First-principles data

MACE-MPA-0 (machine-learned potential) gives HgBa2CuO4 [P4/mmm] (-3% biaxial strain in the (001) plane) (remark: without LO-TO splitting) an ω$_{max}$(Γ) of 588 1/cm.